DFT results

Cu2CdGeSe2S2 (Fmm2) / mBJ / hole mass (harmonic mean over directions) 0.547 m_e / median energy of the optical transitions 4.746 eV